crystal; system; method; remark; result
cleavage of the Si–O bond by H3PO4 in water for the SiF3-OSiH3 cluster model of SiO2; 2 further explicit waters, etchant at 1 mol/L, associative path; r²SCAN-D4/SMD//B3LYP-D4; this method missed its lab check; "Gibbs energy change ΔG for forming the prereaction complex from the separated reactants at 25 °C 22.4 kJ mol⁻¹; free-energy difference at 25 °C (first intermediate, an adduct, minus separated reactants) 7.6 kJ mol⁻¹; G(TS2) − ΣG(isolated reactants) for the Si–O bond-forming step at 25 °C 41.5 kJ mol⁻¹; ΔG of the second intermediate vs. separated reactants (adduct, 25 °C) 20.0 kJ mol⁻¹; free energy of adduct intermediate IM3 with respect to the isolated reactants at 25 °C 22.3 kJ mol⁻¹; free energy of the H-transfer transition state TS4 relative to the isolated reactants at 25 °C 36.1 kJ mol⁻¹"
Si–Si scission by 2 HF(aq) in Si(SiH3)2(OH)-SiH3 (Si cluster model); 3 further explicit waters, etchant at 1 mol/L, its parts already together, associative path; PBE0-D3(BJ)/SMD//B3LYP-D4; this method missed its lab check; Gibbs energy change ΔG for forming the prereaction complex from the separated reactants at 25 °C 24.3 kJ mol⁻¹
Si-N bond-breaking reaction in wet etching of silicon nitride by aqueous HF plus H3O⁺ (cluster model SiH(OH)2-NHSiH3); 3 further explicit waters, etchant at 1 mol/L, its parts already together, associative path; DLPNO-CCSD(T)/CBS//B3LYP-D4 plus ωB97M-V/SMD solvation; this method missed its lab check; Gibbs energy change ΔG for forming the prereaction complex from the separated reactants at 25 °C 14.6 kJ mol⁻¹
aqueous cleavage of the Si-O bond of Si(CH3)(OH)2-OH (a cluster model of a low-k organosilicate) by OH⁻; 3 further explicit waters, etchant at 1 mol/L, associative path; ωB97M-V/SMD//B3LYP-D4; this method missed its lab check; "Gibbs energy change ΔG for forming the prereaction complex from the separated reactants at 25 °C 0.9 kJ mol⁻¹; ΔG‡(TS1) vs. separated reactants (Si–O formation, 25 °C) 47.7 kJ mol⁻¹; ΔG(INT) vs. separated reactants (adduct, 25 °C) 35.8 kJ mol⁻¹; G_rel(TS2) at 25 °C (Si–O bond rupture, isolated reactants = 0) 48.5 kJ mol⁻¹; G_rel of the product complex (25 °C, reference: infinitely separated reactants) 0.7 kJ mol⁻¹"
aqueous cleavage of the Si-C bond of SiH-CH2 at a corner of the cage Si4(CH2)6, whose other corners bear H (a cluster model of SiC) by HF; 3 further explicit waters, etchant at 1 mol/L, direct path with no adduct; LC-ωPBE-D3(BJ)/SMD//B3LYP-D4; this method missed its lab check; "Gibbs energy change ΔG for forming the prereaction complex from the separated reactants at 25 °C 25.6 kJ mol⁻¹; Gibbs energy of the first transition state relative to the separated reactants, 2 H transfers, 25 °C 178.4 kJ mol⁻¹; ΔG (separated reactants → intermediate, bond uncleaved, T = 25 °C) 176.7 kJ mol⁻¹; Gibbs energy of the second transition state relative to the separated reactants (Si-F forms and Si-C breaks, 25 °C) 193.6 kJ/mol; G_rel of the product complex (25 °C, reference: infinitely separated reactants) -57.2 kJ mol⁻¹"
cleavage of the Ge–O bond by H3PO4 in water for the Ge(OH)-OGeOH cluster model of GeO; 3 further explicit waters, etchant at 1 mol/L, associative path; ωB97M-V/C-PCM//B3LYP-D4; this method missed its lab check; "Gibbs energy change ΔG for forming the prereaction complex from the separated reactants at 25 °C 16.2 kJ mol⁻¹; free-energy difference at 25 °C (first intermediate, an adduct, minus separated reactants) -22.1 kJ mol⁻¹; ΔG of the second intermediate vs. separated reactants (adduct, 25 °C) -22.4 kJ mol⁻¹; G_rel of the product complex (25 °C, reference: infinitely separated reactants) -18.5 kJ mol⁻¹"
aqueous cleavage of the Si-Si bond of SiF3-SiH2BH3⁻ (a cluster model of boron-doped silicon) by F⁻; 3 further explicit waters, etchant at 1 mol/L, associative path; ωB97M-V/SMD//B3LYP-D4; "this method missed its lab check; continuum solvation is poor at so high a charge"; "Gibbs energy change ΔG for forming the prereaction complex from the separated reactants at 25 °C 39.8 kJ mol⁻¹; ΔG(INT) vs. separated reactants (adduct, 25 °C) 15.3 kJ mol⁻¹; Gibbs energy of the second transition state relative to the separated reactants (Si-O forms, Si-Si breaks and H transfer, 25 °C) 131.5 kJ/mol; G_rel of the product complex (25 °C, reference: infinitely separated reactants) -108.2 kJ mol⁻¹"
attack by H2O2, with retention of its O–O bond, that ruptures the Ge–O bond of a Ge(OH)-OGeOH cluster representing GeO in aqueous medium; 3 further explicit waters, etchant at 1 mol/L, associative path; LC-ωPBE-D3(BJ)/SMD//B3LYP-D4; this method missed its lab check; "Gibbs energy change ΔG for forming the prereaction complex from the separated reactants at 25 °C 28.9 kJ mol⁻¹; free-energy difference at 25 °C (first intermediate, an adduct, minus separated reactants) -3.9 kJ mol⁻¹; Gibbs free energy of TS2 (3 H transfers) relative to the separated reactants at 25 °C 24.3 kJ mol⁻¹; ΔG of the second intermediate vs. separated reactants (adduct, 25 °C) 8.1 kJ mol⁻¹; G_rel of the product complex (25 °C, reference: infinitely separated reactants) 1.1 kJ mol⁻¹"
H3PO4-assisted hydrolysis of the Si–H bond of the silicon cluster model Si(SiH3)2(OH)-H in aqueous solution; 3 further explicit waters, etchant at 1 mol/L, associative path; LC-ωPBE-D3(BJ)/SMD//B3LYP-D4; this method missed its lab check; "Gibbs energy change ΔG for forming the prereaction complex from the separated reactants at 25 °C 12.9 kJ mol⁻¹; Gibbs free energy of the first transition state (Si-O bond formation and 2 H transfers) relative to the separated reactants at 25 °C 97.1 kJ mol⁻¹; free-energy difference at 25 °C (first intermediate, an adduct, minus separated reactants) 89.4 kJ mol⁻¹; ΔG of the second intermediate vs. separated reactants (adduct, 25 °C) 104.0 kJ mol⁻¹; ΔG(TS3) vs. separated reactants, Si–H bond breaking with H transfer, T = 25 °C 106.1 kJ mol⁻¹; G_rel of the product complex (25 °C, reference: infinitely separated reactants) -50.8 kJ mol⁻¹"
reaction of Si(OH)3-OH with the HF2⁻ ion in water that breaks the Si-O bond; 2 further explicit waters, etchant at 1 mol/L, associative path; ωB97M-V/SMD//B3LYP-D4; this method missed its lab check; "Gibbs energy change ΔG for forming the prereaction complex from the separated reactants at 25 °C 3.2 kJ mol⁻¹; ΔG‡(TS1) vs. separated reactants (Si–F formation, 25 °C) 41.7 kJ mol⁻¹; ΔG(INT) vs. separated reactants (adduct, 25 °C) 24.4 kJ mol⁻¹; Gibbs free energy of TS2 (Si–O bond cleavage with H transfer) relative to the separated reactants at 25 °C 40.8 kJ mol⁻¹; G_rel of the product complex (25 °C, reference: infinitely separated reactants) -5.2 kJ mol⁻¹"
Si-N bond-breaking reaction in wet etching of silicon nitride (modeled as a Si(NH2)2(OH)-NH2 cluster) by aqueous OH⁻ with N(CH3)4⁺; 3 further explicit waters, etchant at 1 mol/L, its parts already together, associative path; PBE0-D3(BJ)/SMD//B3LYP-D4; this method missed its lab check; "Gibbs energy change ΔG for forming the prereaction complex from the separated reactants at 25 °C -4.3 kJ mol⁻¹; free energy of TS1 (Si–O formation with H transfer) relative to the isolated reactants at 25 °C 64.6 kJ mol⁻¹; free-energy difference at 25 °C (first intermediate, an adduct, minus separated reactants) 27.7 kJ mol⁻¹; free energy of the hydrogen-transfer transition state TS2 with respect to the isolated reactants at 25 °C 31.9 kJ mol⁻¹; ΔG of the second intermediate vs. separated reactants (adduct, 25 °C) 6.7 kJ mol⁻¹; relative Gibbs energy of TS3 (Si-N scission and H transfer, 25 °C, separated reactants = 0) 6.5 kJ mol⁻¹"
the aqueous cleavage of the Si-P bond of SiH2(OH)-PH2 (a cluster model of phosphorus-doped silicon) by HF2⁻ with NH4⁺; 3 further explicit waters, etchant at 1 mol/L, its parts already together, associative path; r²SCAN-D4/SMD//B3LYP-D4; this method missed its lab check; "Gibbs energy change ΔG for forming the prereaction complex from the separated reactants at 25 °C 19.3 kJ mol⁻¹; Gibbs free energy of the first transition state (Si-F bond formation and 2 H transfers) relative to the separated reactants at 25 °C 52.7 kJ mol⁻¹; ΔG(INT) vs. separated reactants (adduct, 25 °C) 37.1 kJ mol⁻¹; Gibbs energy change from the separated reactants to transition state 2 (Si–P bond scission accompanied by 2 hydrogen transfers) at 25 °C 40.3 kJ mol⁻¹; G_rel of the product complex (25 °C, reference: infinitely separated reactants) -70.2 kJ mol⁻¹"
reaction of aqueous OH⁻ with Si(SiH3)3-Br (a cluster model of Si after halogen etching) that breaks the Si-Br bond; 4 further explicit waters, etchant at 1 mol/L, direct path with no adduct; ωB97M-V/SMD//B3LYP-D4; this method missed its lab check; "Gibbs energy change ΔG for forming the prereaction complex from the separated reactants at 25 °C 27.6 kJ mol⁻¹; G_rel of the product complex (25 °C, reference: infinitely separated reactants) -88.3 kJ mol⁻¹"
GeH(GeH3)2-GeH3 germanium cluster model with its Ge-Ge bond oxidized by H2O2 and HF in aqueous solution; 3 further explicit waters, etchant at 1 mol/L, its parts already together, one-step oxidation; ωB97M-V/C-PCM//B3LYP-D4; this method missed its lab check; "Gibbs energy change ΔG for forming the prereaction complex from the separated reactants at 25 °C 39.6 kJ mol⁻¹; G_rel of the product complex (25 °C, reference: infinitely separated reactants) -309.5 kJ mol⁻¹"
the aqueous cleavage of the Si-Ge bond of SiH-Ge at a corner of a ten-atom cage cut from silicon and capped with H, as on a (111) face, with Si elsewhere (a cluster model of SiGe) by F⁻; 3 further explicit waters, etchant at 1 mol/L, associative path; PBE0-D3(BJ)/SMD//B3LYP-D4; this method missed its lab check; "Gibbs energy change ΔG for forming the prereaction complex from the separated reactants at 25 °C 31.0 kJ mol⁻¹; ΔG‡(TS1) vs. separated reactants (Si–F formation, 25 °C) 59.4 kJ mol⁻¹; free-energy difference at 25 °C (first intermediate, an adduct, minus separated reactants) 49.0 kJ mol⁻¹; Gibbs free energy of the second intermediate (bond cleaved, new group on the central atom) relative to the separated reactants at 25 °C 75.6 kJ mol⁻¹; Gibbs free energy change ΔG from the free reactants to the 3rd intermediate (bond broken, central atom bearing a new group) at 25 °C 93.8 kJ mol⁻¹; free energy of the H-transfer transition state TS4 relative to the isolated reactants at 25 °C 106.5 kJ mol⁻¹"
Si-H bond cleavage in Si(SiH3)3-H (Si cluster model) by aqueous F⁻; 2 further explicit waters, etchant at 1 mol/L, associative path; PBE0-D3(BJ)/SMD//B3LYP-D4; this method missed its lab check; "Gibbs energy change ΔG for forming the prereaction complex from the separated reactants at 25 °C 34.7 kJ mol⁻¹; ΔG‡(TS1) vs. separated reactants (Si–F formation, 25 °C) 56.8 kJ mol⁻¹; ΔG(INT) vs. separated reactants (adduct, 25 °C) 47.9 kJ mol⁻¹; Gibbs energy change from the separated reactants to transition state 2 (Si–H bond scission accompanied by hydrogen transfer) at 25 °C 103.0 kJ mol⁻¹; G_rel of the product complex (25 °C, reference: infinitely separated reactants) 13.3 kJ mol⁻¹"
the aqueous oxidation of the Si-Si bond of SiH(OH)2-SiH3 (a cluster model of silicon) by H2O2 with F⁻; 3 further explicit waters, etchant at 1 mol/L, its parts already together, multistep oxidation; r²SCAN-D4/SMD//B3LYP-D4; this method missed its lab check; "Gibbs energy change ΔG for forming the prereaction complex from the separated reactants at 25 °C -6.4 kJ mol⁻¹; free energy of TS1 (Si–O formation with H transfer) relative to the isolated reactants at 25 °C 47.2 kJ mol⁻¹; ΔG(INT) vs. separated reactants (adduct, 25 °C) 43.1 kJ mol⁻¹; free energy of the second transition state (formation of the Si-O bond, cleavage of the Si-Si and O-O bonds and 2 hydrogen transfers) with respect to the isolated reactants at 25 °C 23.8 kJ mol⁻¹; G_rel of the product complex (25 °C, reference: infinitely separated reactants) -539.5 kJ mol⁻¹"
the aqueous cleavage of the Si-O bond of Si(OH)2F-OSi(OH)3 (a cluster model of SiO2) by acid hydrolysis with H3O⁺; 1 further explicit water, etchant at 1 mol/L, associative path; ωB97M-V/C-PCM//B3LYP-D4; "this method missed its lab check; with so few waters the separated reactants lie too high, so the etchant seems too reactive"; "Gibbs energy change ΔG for forming the prereaction complex from the separated reactants at 25 °C 25.1 kJ mol⁻¹; ΔG‡(TS1) vs. separated reactants (Si–O formation, 25 °C) 56.8 kJ mol⁻¹; free-energy difference at 25 °C (first intermediate, an adduct, minus separated reactants) 56.8 kJ mol⁻¹; free energy of the hydrogen-transfer transition state TS2 with respect to the isolated reactants at 25 °C 87.2 kJ mol⁻¹; ΔG of the second intermediate vs. separated reactants (adduct, 25 °C) 81.6 kJ mol⁻¹; G(TS3, H transfer) − G(isolated reactants) at 25 °C 86.3 kJ mol⁻¹"
the aqueous cleavage of the Ta-O bond of TaO(OH)2-OTaO(OH)2 (a cluster model of Ta2O5) by F⁻; 3 further explicit waters, etchant at 1 mol/L, a path on which the metal first binds the new group; PBE0-D3(BJ)/SMD//B3LYP-D4; "this method missed its lab check; includes the metal's uptake of water; the metal may hold too few waters; forms with a further bridge, which can be much lower, were left out"; "Gibbs energy change ΔG for forming the prereaction complex from the separated reactants at 25 °C -47.2 kJ mol⁻¹; ΔG‡(TS1) vs. separated reactants (Ta–F formation, 25 °C) -36.5 kJ mol⁻¹; ΔG of the intermediate vs. separated reactants (bond intact, new ligand other than H2O on the metal, 25 °C) -88.0 kJ mol⁻¹; G_rel(TS2) at 25 °C (Ta–O bond rupture, isolated reactants = 0) -31.5 kJ mol⁻¹"
the aqueous oxidation of the Si-Si bond of SiF3-SiH2F (a cluster model of silicon) by HO2⁻; 3 further explicit waters, etchant at 1 mol/L, multistep oxidation; DLPNO-CCSD(T)/CBS//B3LYP-D4 plus ωB97M-V/SMD solvation; this method missed its lab check; "Gibbs energy change ΔG for forming the prereaction complex from the separated reactants at 25 °C 20.5 kJ mol⁻¹; Gibbs free energy of the first transition state (Si-O bond formation and 2 H transfers) relative to the separated reactants at 25 °C 23.3 kJ mol⁻¹; free-energy difference at 25 °C (first intermediate, an adduct, minus separated reactants) -73.9 kJ mol⁻¹; Gibbs energy of the second transition state relative to the separated reactants (Si-O forms, Si-O breaks and H transfer, 25 °C) -21.3 kJ/mol; relative Gibbs free energy of intermediate 2 vs. separated reactants, target bond still intact, at 25 °C -61.4 kJ mol⁻¹; free-energy level of the third transition state relative to the separated reactants, Si-O bond making with Si-Si and O-O scission and H transfer, 25 °C -46.4 kJ mol⁻¹"
aqueous Si(OH)3-OSi(OH)F2 + HF2⁻ reaction (Si–O cleavage, SiO2 cluster model); 3 further explicit waters, etchant at 1 mol/L, associative path; LC-ωPBE-D3(BJ)/SMD//B3LYP-D4; this method missed its lab check; Gibbs energy change ΔG for forming the prereaction complex from the separated reactants at 25 °C -4.5 kJ mol⁻¹
the aqueous oxidation of the Si-Si bond of SiF3-SiH3 (a cluster model of silicon) by H2O2 with HF; 3 further explicit waters, etchant at 1 mol/L, its parts already together, multistep oxidation; LC-ωPBE-D3(BJ)/SMD//B3LYP-D4; this method missed its lab check; "Gibbs energy change ΔG for forming the prereaction complex from the separated reactants at 25 °C 31.1 kJ mol⁻¹; Gibbs free energy of the first transition state (Si-O bond formation and 2 H transfers) relative to the separated reactants at 25 °C 33.2 kJ mol⁻¹; ΔG(INT) vs. separated reactants (adduct, 25 °C) 33.5 kJ mol⁻¹; Gibbs energy of the second transition state relative to the separated reactants (2 Si-O bonds form, Si-Si breaks, O-O breaks and H transfer, 25 °C) 81.7 kJ/mol; G_rel of the product complex (25 °C, reference: infinitely separated reactants) -540.7 kJ mol⁻¹"
aqueous SiF3-OSiH3 + OH⁻ reaction (Si–O cleavage, SiO2 cluster model); 2 further explicit waters, etchant at 1 mol/L, associative path; PBE0-D3(BJ)/SMD//B3LYP-D4; this method missed its lab check; "Gibbs energy change ΔG for forming the prereaction complex from the separated reactants at 25 °C 33.4 kJ mol⁻¹; free-energy difference at 25 °C (first intermediate, an adduct, minus separated reactants) -80.6 kJ mol⁻¹; G(TS2) − ΣG(isolated reactants) for the Si–O bond-forming step at 25 °C -45.8 kJ mol⁻¹; ΔG of the second intermediate vs. separated reactants (adduct, 25 °C) -45.0 kJ mol⁻¹; TS3 free energy relative to infinitely separated reactants (Si–O scission with 2 H transfers, T = 25 °C) -11.5 kJ mol⁻¹; G_rel of the product complex (25 °C, reference: infinitely separated reactants) -79.4 kJ mol⁻¹"